Compound & Symmetry & Case & Theory & Remark & Result & experiment \\
\hline
α-Li$_{2}$O & - & - & the RPA on formation and cohesion (on r2SCAN's orbitals) & - & formation energy in the random phase approximation -2.05 eV/atom; cohesive energy E$_{coh}$ from ACFDT-RPA 3.82 eV/atom & formation enthalpy = -142.4 kcal/mol (fluorite type, 298 K), cohesive energy = 279 kcal/mol (298 K) \\
monoclinic Sr$_{2}$InAlO$_{5}$ & P2$_{1}$/m, no. 11 & - & r²SCAN & - & magnetic moment 0.00 Bohr magnetons per atom & - \\
tetragonal Sr$_{4}$SnO$_{5}$ & I4/mmm, no. 139 & - & r²SCAN & - & density 4.82 g cm⁻³; formation energy with respect to competing phases 349 meV/atom; energy of cohesion 4.83 eV/atom & - \\
monoclinic AgAuF$_{5}$ & C2, no. 5 & - & HSE & - & calculated band gap 2.73 eV & - \\
ZnAl2Si2 & Pmm2 & - & r²SCAN & - & average volume per atom 17.4 Å³/atom & - \\
CrWF6 & P21/m & (100) surface & r2SCAN+U & - & E$_{vac}$ − E$_{VBM}$ 6.26 eV & - \\
orthorhombic CsPO$_{3}$ & P2$_{1}$2$_{1}$2$_{1}$, no. 19 & start: r²SCAN & G0W0 from r2SCAN & - & smallest direct energy gap from single-shot GW with r²SCAN orbitals and eigenvalues 8.94 eV; minimum direct gap minus fundamental gap from G0W0 on top of r2SCAN 0.00 eV & - \\
rock-salt LaAs & - & - & r²SCAN & - & calculated band gap 0.08 eV & - \\
tetragonal Cu$_{2}$SiO$_{4}$ & I$\bar{4}$2m, no. 121 & - & r²SCAN & - & magnetic moment 0.00 Bohr magnetons per atom & - \\
rhombohedral CoC & R$\bar{3}$m, no. 166 & - & r2SCAN+rVV10 & - & density 5.71 g cm⁻³; formation energy with respect to competing phases 197 meV/atom; energy of cohesion 6.15 eV/atom; DOS at the Fermi level 0.22 per eV per atom & - \\
orthorhombic LaTiO3 & Pnma & transition: Néel & HSE06 fit to orders & - & molecular-field Néel point (HSE06 fit to ordered spin states) 47 K; Curie-Weiss temperature from HSE06 energy mapping -35 K; magnon bandwidth W from a fit to HSE06 energies of magnetic configurations 27 meV; spin-wave velocity v$_{sw}$ from exchange constants fitted to magnetic orders in HSE06 13.9 km/s & - \\
monoclinic PtAu$_{2}$CrO$_{6}$ & P2/m, no. 10 & - & r2SCAN+U & - & formation energy -0.86 eV/atom & - \\
AsTeSe & P1 & - & optB86b-vdW & - & formation energy 0.01 eV/atom & - \\
monoclinic SnNb$_{2}$O$_{6}$ & C2/c, no. 15 & - & r²SCAN & - & bulk modulus B 112 GPa & - \\
cubic La$_{2}$Nb$_{2}$O$_{7}$ & Fd$\bar{3}$m, no. 227 & - & r²SCAN & - & average volume per atom 13.8 Å³/atom & - \\
triclinic Co$_{2}$Zr$_{2}$TaN$_{5}$ & P1, no. 1 & - & r2SCAN+rVV10 & - & calculated band gap 0.58 eV & - \\
monoclinic YTa$_{3}$N$_{6}$ & C2/m, no. 12 & - & r²SCAN & - & average volume per atom 13.9 Å³/atom & - \\
AlB3C3 & Pnma & - & a learned potential, on a structure that the potential relaxed and DFT didn't & - & V$_{MLIP}$ (MLIP-relaxed geometry, not DFT-relaxed) 8.83 Å³/atom; E$_{f}$ (MLIP energy and geometry, not DFT-relaxed) -0.096 eV/atom; MLP-predicted formation energy with respect to competing phases for a structure relaxed by the MLP only, without DFT 53 meV/atom & - \\
orthorhombic NdTiTe$_{3}$ & Pnma, no. 62 & - & r2SCAN+rVV10 & 4f moments left out & magnetic moment 0.20 Bohr magnetons per atom & - \\
orthorhombic FeNbTe$_{2}$ & Pmna, no. 53 & - & r2SCAN+rVV10 & the magnetic order is undecided & magnetic moment 0.52 Bohr magnetons per atom & - \\
tetragonal CuCoSe$_{2}$ & P$\bar{4}$2m, no. 111 & - & r²SCAN & - & average volume per atom 20.5 Å³/atom & - \\
monoclinic Mg$_{2}$BeSi$_{3}$N$_{6}$ & Cc, no. 9 & - & G0W0 from r2SCAN & - & offset of the lowest direct bandgap above the fundamental bandgap in one-shot GW before excitonic corrections 0.00 eV & - \\
tetragonal TiNi$_{6}$Si & P4/mmm, no. 123 & - & OFR2 & - & average volume per atom 10.8 Å³/atom & - \\
tetragonal LiMnO$_{2}$ & I4$_{1}$/a, no. 88 & - & r2SCAN+U & - & bulk modulus B 116 GPa & - \\